Calculated properties

Calculations on the reaction of H3O⁺(aq) with the InP model cluster In(OH)2(H2O)-PH2 that hydrolyzes the In–P bond (no additional explicit H2O molecules, 1 mol/L etchant, hydrolytic route) with ωB97M-V/C-PCM//B3LYP-D4 (remark: this method missed its lab check; the metal has fewer neighbors than in many solids, so may react far more easily than its film; the metal may hold too few waters; with so few waters the barrier may be far off; ωB97M-V's barriers on metals are below measured ones) yield a Gibbs energy barrier at 25 °C (largest rise from the reactants or any minimum reached first) of 121.2 kJ/mol and a log10 of the Eyring rate per bond in s⁻¹ (25 °C, 1 mol/L of etchant) of -8.4.
Calculations on HCl adsorbed on Si-terminated IrSi(011) (axes b < a < c) precovered with 12.7 F per nm² (supercell area of 1.57 nm²) with rev-vdW-DF2 (remark: this method missed its lab check on clean surfaces; the surface itself rearranges; the layer rearranges into a lower form than its reference; the layer has a lower arrangement that the search missed; the search may have missed a lower arrangement of the layer; may include a further rebuilding of the surface; the layer is metastable) yield an adsorption energy (negative if bound) of -0.14 eV and a change in adsorption energy from the clean surface (positive if weaker) of 0.20 eV.
Calculations on He trapped at a vacancy in Ta (Im-3m) (vacancies in equilibrium, under 1 bar of He, if no compound forms) with r2SCAN+rVV10 on rescaled r2SCAN geometries (remark: not checked against measurements) yield a log10 of the solubility in He atoms per host atom (100 °C) of -74.0, a log10 of the solubility in He atoms per host atom (400 °C) of -43.4 and a log10 of the solubility in He atoms per host atom (800 °C) of -29.2.
With r2SCAN, we obtain for O_N-Be_B in zinc-blende boron nitride (defect charge of 0) (remark: such values missed their lab check) an initial-state N 1s binding-energy shift from the perfect crystal (mean over 3 atoms 2.1 Å from the defect's centre) of -1.07 eV, an initial-state N 1s binding-energy shift from the perfect crystal (mean over 2 atoms 2.7 Å from the defect's centre) of 0.20 eV and an initial-state N 1s binding-energy shift from the perfect crystal (mean over 3 atoms 3.2 Å from the defect's centre) of 0.26 eV.
With G0W0@ωB97X-D3(BJ)//ωB97X-D3(BJ), we obtain for gaseous BiS (name: bismuth monosulfide) (remark: not checked against measurements) a binding energy of occupied level 7 (counted from the highest, with levels of like energy grouped) of 16.8 eV, a binding energy of occupied level 8 (counted from the highest, with levels of like energy grouped) of 17.4 eV and a binding energy of occupied level 9 (counted from the highest, with levels of like energy grouped) of 21.5 eV.
Calculations on a Zr atom (in Cl3Zr; bonded to 3 Cl, and to 3 O of the surface) of the adsorbed product of the step O-H* + ZrCl4 → O-ZrCl3* + HCl on hydroxylated hexagonal La2O3(0001) (10.0 OH/nm²) (areal coverage of 0.83 per square nanometer) with r2SCAN ΔSCF on r2SCAN+rVV10 geometries (remark: not checked against measurements; one of several forms of this termination; the surface is metastable, as it has a lower form; the product may have lower forms; less sure for a transition metal in a compound) yield an initial-state part of the Zr 3d5/2 shift (relative to Zr bonded to 4 Cl in gaseous ZrCl4) of -2.75 eV.
Calculations on a surface Ga atom (bonded to 5 O, and to Cl of the adsorbate; 1.7 Å below the adsorbate-free surface's top heavy atom) beside reacted HCl (split into Cl (on Ga) and H (on O)) on (010)-oriented β-Ga2O3 with a hydroxylated surface (terminal OH: 5.8 × 10¹⁴ cm⁻², bridging OH: 5.8 × 10¹⁴ cm⁻²) (areal coverage of 0.73 per square nanometer) with PBEsol ΔSCF on r2SCAN+rVV10 geometries (remark: its lab check passed, but had no case like this; other products may be lower) yield a core-level Ga 2p3/2 binding-energy shift (relative to the substrate's own line) of 0.01 eV.
With RPBE//rev-vdW-DF2, we obtain for the SiH3CH3* → SiH2CH3* + H* step on Si-terminated t-MoSi2(112) at a N(CH3)2 precoverage of 4.0 nm⁻² (supercell area of 1.24 nm²) (remark: not checked against measurements) a reaction energy (each species adsorbed separately) of 0.30 eV.
Calculations on an ordered monolayer of C6H6O (R-OH → RO* + ½ H2, R = phenyl) on bare Mo(110) surface (4.77 × 10¹⁴ molecules/cm², 2 per cell) with rev-vdW-DF2 (remark: this kind of calculation missed its lab check; such changes were mostly too negative) yield a change in work function on coating of -1.54 eV.
With HSE06 on r2SCAN geometries, we obtain for an O atom (bonded to 1 In and 2 Ga; 2.72 Å from the defect) at an O vacancy holding two H (charge +2; as one H on metal and a hydroxyl; the missing O was bonded to 2 In and 2 Ga; nearest metals Ga at 1.9 Å, Ga at 2.4 Å, In at 2.5 Å, In at 3.0 Å and In at 3.4 Å) in amorphous In-Ga-Zn oxide (In:Ga:Zn = 2:3:1) (remark: such values missed their lab check; a learned potential made the glass) a quadrupole coupling C_Q of ¹⁷O of 4.95 MHz.
With r2SCAN, we obtain for a Si dangling bond (backed by three O) with P in place of the Si near the interface of SiO2 on Si0.75Ge0.25(001) strained to Si (at a depth of 3.6 Å in amorphous SiO2 from interface 2) (remark: one site in one model; shallow levels aren't counted) a stable charge across the gap of Si0.75Ge0.25 of 0.00 e.
Calculations on Y_Zr in ordered Hf0.5Zr0.5O2 (No. 7) (N↑ − N↓ equivalent to 1 μB at q = 0 and 0 μB at q = -1) with HISS (remark: the same atoms are lower as another defect; the host also self-traps holes; such values missed their lab check) yield a vertical photoionization energy (hole release from charge 0) of 2.51 eV.
Calculations on the gas-phase dissociative ionization e⁻ + NiMe2(tmeda) → NiMe(tmeda) + CH3⁺ + 2 e⁻ (tmeda: tetramethylethylenediamine) with PBE0-D3(BJ)//ωB97X-D3(BJ) (remark: not checked against measurements) yield a thermochemical threshold energy at 0 K of 11.82 eV.
Calculations on Al(CH3CH(CH2)CH3)2(dmap) adsorbed on Al-terminated NiAl(100) (dmap: 1-dimethylamino-2-propoxide) with r2SCAN+rVV10//rev-vdW-DF2 (remark: the same calculation in rev-vdW-DF2 missed its lab check) yield an adsorption energy (negative if bound) of -2.76 eV and a formation energy (against Al(s), CH4(g), H2O(g), NH3(g) and H2(g)) of 6.43 eV.
Calculations on vanadium substituting for Si complexed with S substituting for C in 4H-silicon carbide (No. 186) (4H polytype, charge +2, spin 1/2, on the quasi-cubic site of C and the quasi-cubic site of Si, about Cs symmetry, nucleus: V with 4 C at 1.88 to 2.33 Å, 1 S at 2.38 Å and 1 Si at 2.61 Å, part of the defect and with the most spin) with r2SCAN on HSE06 geometries (remark: not checked against measurements) yield a quadrupole coupling eQVzz/h of ⁵¹V of 6.38 MHz.
Calculations on TS-4 in the aqueous HF etching of SiO2, modelled as Si-O bond cleavage in the SiF3-OSi(OH)3 cluster (6 further explicit waters, etchant at 1 mol/L, associative path; at this point: Si-O breaks and H transfer) with B3LYP-D4/C-PCM yield a Si-O distance (bond to the leaving group) of 2.797 Å and a magnitude of the imaginary frequency of 47 cm-1.